Task: estimate the LDA (VWN) result for the silicon carbide(10-10) surface (P6_3/mmc, #194) (12.4 Å thin film) (remark: doubtful: it includes the strain energy of another functional's geometry).
Answer: surface energy 3.46 J/m2
As measured, SiC (phase not stated) has a mean surface energy of 2.8 J/m² (ceramic).

Task: estimate the EAM (force field) result for the tungsten(110) surface (9.0 Å thin film).
Answer: surface energy 2.31 J/m2
Experiment gives W (Im-3m) a mean surface energy of 2.9 J/m² (crystal-vapor).

Q: What does PBE give for the CoPdSi2(100) surface (P2_1, #4) (4.6 Å thin film)?
A: The surface energy is 0.93 J/m2.

Task: estimate the LDA result for the (101) surface of HfWO4 (P4/mmm) (8.6 Å film) (remark: doubtful: it includes the strain energy of another functional's geometry).
Answer: surface energy 1.35 J/m2

Q: What does revPBE give for the RuIr(100) surface (C2/m, #12) (8.8 Å thin film) (remark: doubtful: it includes the strain energy of another functional's geometry)?
A: The surface energy is 2.32 J/m2.

Q: What does PET-OMat-S (machine-learned potential) give for the PtCoO2(11-20) surface (R-3m, #166) (5.6 Å thin film)?
A: The surface energy is 1.42 J/m2.

Q: What does PET-OMat-S (machine-learned potential) give for the TaNb3AsP3(010) surface (Cm, #8) (5.0 Å thin film)?
A: The surface energy is 2.41 J/m2.

Q: What does EAM (force field) give for the (100) surface of MoNi3 (Pmmn) (8.5 Å film)?
A: The surface energy is 1.69 J/m2.

Task: estimate the EAM (force field) result for the copper(110) surface (7.5 Å thin film).
Answer: surface energy 1.39 J/m2
When Cu (Fm-3m) is measured, the mean surface energy is 1.75 J/m² (in ultra high vacuum or helium).

Task: estimate the MACE-MPA-0 (machine-learned potential) result for the monoclinic Ba2BiTaO6(010) surface (12.2 Å thin film).
Answer: surface energy 0.63 J/m2

Task: estimate the MACE-MPA-0 (machine-learned potential) result for the (100) surface of Ru3Pt (Imm2) (4.1 Å film).
Answer: surface energy 2.73 J/m2

Task: estimate the PBEsol result for the platinum digermanide(001) surface (Pnnm, #58) (7.3 Å thin film).
Answer: surface energy 1.22 J/m2

Task: estimate the r2SCAN result for the Ga2BAsSb2(100) surface (Imm2, #44) (7.9 Å thin film) (remark: doubtful: it includes the strain energy of another functional's geometry).
Answer: surface energy 0.45 J/m2

Task: estimate the EAM (force field) result for the Fe2PtPd(110) surface (Pmmm, #47) (8.8 Å thin film).
Answer: surface energy 2.00 J/m2

Task: estimate the revPBE result for the CoPtGe2(100) surface (Pmn2_1, #31) (7.2 Å thin film) (remark: doubtful: it includes the strain energy of another functional's geometry).
Answer: surface energy 1.29 J/m2

Task: estimate the PET-OMat-S (machine-learned potential) result for the ilmenite-type lithium niobate(0001) surface (18.9 Å thin film).
Answer: surface energy 0.23 J/m2

Q: What does PET-MAD-S 1.6+D3(BJ) (machine-learned potential) give for the InAlN2(11-20) surface (P3m1, #156) (8.3 Å thin film)?
A: The surface energy is 1.76 J/m2.

Q: What does PBEsol give for the PtNiGa2(110) surface (P4/mmm, #123) (6.4 Å thin film)?
A: The surface energy is 0.98 J/m2.

Q: What does PET-OMat-S (machine-learned potential) give for the CuAu-type NaBi(110) surface (14.4 Å thin film)?
A: The surface energy is 0.20 J/m2.

Task: estimate the PBEsol result for the MgZnF4(100) surface (Cmmm, #65) (13.4 Å thin film) (remark: doubtful: it includes the strain energy of another functional's geometry).
Answer: surface energy 0.54 J/m2

Task: estimate the Tersoff (force field) result for the wurtzite beryllium oxide(10-10) surface (P6_3mc, #186) (9.3 Å thin film).
Answer: surface energy 0.75 J/m2

Q: What does PBEsol give for the ZrVC2(110) surface (P4/mmm, #123) (6.7 Å thin film)?
A: The surface energy is 1.26 J/m2.

Q: What does PET-MAD-S 1.6 (machine-learned potential) give for the TiVCN(110) surface (P4/mmm, #123) (10.4 Å thin film)?
A: The surface energy is 1.36 J/m2.

Q: What does LDA give for the PdNiGeSi(001) surface (P2_1, #4) (16.7 Å thin film) (remark: doubtful: it includes the strain energy of another functional's geometry)?
A: The surface energy is 1.23 J/m2.

Q: What does r2SCAN give for the (010) surface of NiAuSn8 (C222) (17.5 Å film)?
A: The surface energy is 0.40 J/m2.

Task: estimate the r2SCAN+rVV10 result for the GaBN2(11-20) surface (P3m1, #156) (8.6 Å thin film) (remark: doubtful: it includes the strain energy of another functional's geometry).
Answer: surface energy 0.85 J/m2

Task: estimate the PET-OMAD-S (machine-learned potential) result for the (10-10) surface of w-BN (P63mc) (13.2 Å film).
Answer: surface energy 2.26 J/m2

Q: What does SCAN give for the NaCl-type tin selenide(001) surface (12.0 Å thin film)?
A: The surface energy is 0.11 J/m2.

Task: estimate the LDA result for the TiGa3(111) surface (Pm-3m, #221) (6.8 Å thin film) (remark: doubtful: it includes the strain energy of another functional's geometry).
Answer: surface energy 0.98 J/m2

Task: estimate the r2SCAN result for the (100) surface of LaZnSbO (P4/nmm) (4.2 Å film).
Answer: surface energy 0.66 J/m2

Q: What does PBE give for the Hf3C2N(001) surface (I4/mmm, #139) (6.9 Å thin film) (remark: doubtful: it includes the strain energy of another functional's geometry)?
A: The surface energy is 1.84 J/m2.

Task: estimate the PBEsol result for the HfTiGe2(010) surface (Amm2, #38) (7.6 Å thin film).
Answer: surface energy 1.80 J/m2